Simulation summary

compound  functional  remark  result
lanthanum disilicide on InGaP₂(110)  r²SCAN with HSE06 band edges  this method failed a lab check: a barrier's change between two contacts on one III–V crystal; this method failed a lab check: a barrier's change between two nitrides or other such compounds on Si or Ge  electron barrier 0.778 eV; hole barrier 0.956 eV
hexagonal tungsten mononitride (101̄0) contact on anti-bixbyite magnesium phosphide (110)  r²SCAN+rVV10 with HSE06 band edges  this method failed a lab check: a barrier's change between two metals on one substrate  electron barrier 0.896 eV; hole barrier 1.33 eV
fcc platinum(110) contact on tetragonal copper gallium diselenide (110)  r²SCAN+rVV10 with HSE06 band edges  this method failed a lab check: a barrier's change between two metals on one substrate  electron barrier 0.625 eV; hole barrier 0.739 eV
hexagonal carbon(0001) contact on tetragonal krypton difluoride (112)  r²SCAN+rVV10 with HSE06 band edges  this method failed a lab check: a barrier's change between two metals on one substrate  electron barrier 0.518 eV; hole barrier 4.13 eV
fcc silver(110) contact on tetragonal hafnium oxide (100), lattice match 2  r²SCAN+rVV10 with HSE06 band edges  this method failed a lab check: a barrier's change between two metals on one substrate  electron barrier 2.58 eV; hole barrier 3.73 eV
monolayer ZrSe3 on graphite  r²SCAN+rVV10 with HSE06 band edges  this method failed a lab check: a barrier's change between two contacts, against spectra  electron barrier 0.381 eV; hole barrier 0.843 eV
chromium(110)–zirconia(101) (tetragonal zirconia structure) interface  r²SCAN+rVV10 with HSE06 band edges  -  electron barrier 1.27 eV
platinum(111) contact to monolayer indium monoselenide  r²SCAN+rVV10 with HSE06 band edges  this method failed a lab check: a barrier's change between two contacts, against spectra  electron barrier 0.645 eV; hole barrier 1.77 eV
niobium(110) contact to monolayer tin disulfide  r²SCAN+rVV10 with HSE06 band edges  the sheet didn't stay whole; this method failed a lab check: a barrier's change between two contacts, against spectra  electron barrier 1.23 eV; hole barrier 1.24 eV
Fm-3m Pt(111) on Pnma Ca2Si(001)  r²SCAN+rVV10 with HSE06 band edges  this method failed a lab check: a barrier's change between two metals on one substrate  electron barrier 0.611 eV; hole barrier 0.0658 eV
hexagonal vanadium aluminum carbide (0001) contact on hexagonal molybdenum diselenide (0001)  r²SCAN+rVV10 with HSE06 band edges  this method failed a lab check: a barrier's change between two metals on one substrate  electron barrier 0.556 eV; hole barrier 0.845 eV
Pb(111) on YF3(111) (β-YF3 structure)  r²SCAN+rVV10 with HSE06 band edges  -  electron barrier 3.96 eV
antimony(0001)–germanium dioxide (0001) (quartz structure) interface  r²SCAN+rVV10 with HSE06 band edges  -  electron barrier 0.299 eV
tetragonal manganese aluminum (001) contact on cubic zinc aluminate (110), lattice match 2  r²SCAN+rVV10 with HSE06 band edges  this method failed a lab check: a barrier's change between two metals on one substrate  electron barrier 1.89 eV; hole barrier 4.15 eV
Fm-3m Cu(100) on P63/mmc MoTe2(0001)  r²SCAN+rVV10 with HSE06 band edges  this method failed a lab check: a barrier's change between two metals on one substrate  electron barrier 0.337 eV; hole barrier 0.872 eV
hexagonal cobalt(0001) contact on hexagonal indium nitride (0001)A  r²SCAN+rVV10 with HSE06 band edges  this method failed a lab check: a barrier's change between two metals on one substrate  electron barrier -0.238 eV; hole barrier 0.922 eV
fcc gold(111) contact on rhombohedral antimony triiodide (0001)  r²SCAN+rVV10 with HSE06 band edges  this method failed a lab check: a barrier's change between two metals on one substrate  electron barrier 0.605 eV; hole barrier 1.58 eV
monoclinic tantalum ditelluride (201̄) contact on rhombohedral La₄Ti₃O₁₂(011̄2)  r²SCAN+rVV10 with HSE06 band edges  this method failed a lab check: a barrier's change between two metals on one substrate  electron barrier 3.39 eV; hole barrier 1.10 eV
hexagonal niobium diboride (101̄1) contact on monoclinic alumina(100)  r²SCAN+rVV10 with HSE06 band edges  this method failed a lab check: a barrier's change between two metals on one substrate  electron barrier 2.39 eV; hole barrier 4.25 eV
δ-NbN(100) contact on cubic strontium selenide (100)  r²SCAN+rVV10 with HSE06 band edges  this method failed a lab check: a barrier's change between two metals on one substrate  electron barrier 0.608 eV; hole barrier 2.33 eV
rhodium(111)–Hf-terminated strontium hafnate (010) (orthorhombic perovskite structure) interface  r²SCAN+rVV10 with HSE06 band edges  -  electron barrier 2.85 eV
Pm-3m ScPt(110) on P63/mmc AgCoO2(10-12)  r²SCAN+rVV10 with HSE06 band edges  this method failed a lab check: a barrier's change between two metals on one substrate  electron barrier 0.987 eV; hole barrier 1.81 eV
4H-SiC–a-La₀.₆Ca₀.₄O₁.₃ interface  r²SCAN with hybrid band edges  a learned potential made the glass; this method failed a lab check: barrier for electrons  electron barrier -0.435 eV
orthorhombic Ag₃Sn(001) contact on cubic lithium bromide (100)  r²SCAN+rVV10 with HSE06 band edges  this method failed a lab check: a barrier's change between two metals on one substrate  electron barrier 2.86 eV; hole barrier 3.27 eV
orthorhombic platinum digermanide (110) contact on rhombohedral lithium cobalt oxide (101̄4)  r²SCAN+rVV10 with HSE06 band edges  this method failed a lab check: a barrier's change between two metals on one substrate  electron barrier 2.07 eV; hole barrier 2.19 eV
cubic titanium nitride (100) contact on cubic ScNiBi(110)  r²SCAN+rVV10 with HSE06 band edges  this method failed a lab check: a barrier's change between two metals on one substrate  electron barrier 0.349 eV; hole barrier -0.145 eV
tetragonal TaMoN(001) contact on cubic zinc sulfide (110)  r²SCAN+rVV10 with HSE06 band edges  this method failed a lab check: a barrier's change between two metals on one substrate  electron barrier 1.25 eV; hole barrier 2.16 eV
cubic lanthanum monotelluride (100) contact on orthorhombic strontium carbonate (101)  r²SCAN+rVV10 with HSE06 band edges  this method failed a lab check: a barrier's change between two metals on one substrate  electron barrier 1.06 eV; hole barrier 5.35 eV
hexagonal hafnium(101̄0) contact on β-Ba₂TiO₄(001), lattice match 2  r²SCAN+rVV10 with HSE06 band edges  this method failed a lab check: a barrier's change between two metals on one substrate  electron barrier 2.07 eV; hole barrier 3.70 eV
bcc tantalum(110) contact on β-BeO₂H₂(101), lattice match 2  r²SCAN+rVV10 with HSE06 band edges  this method failed a lab check: a barrier's change between two metals on one substrate  electron barrier 2.53 eV; hole barrier 5.07 eV
Zr₃Si₂ on silicon(001)  r²SCAN with HSE06 band edges  -  electron barrier 0.184 eV; hole barrier 0.935 eV
rutile iridium oxide (110) contact on cubic potassium magnesium fluoride (100)  r²SCAN+rVV10 with HSE06 band edges  this method failed a lab check: a barrier's change between two metals on one substrate  electron barrier 4.60 eV; hole barrier 5.20 eV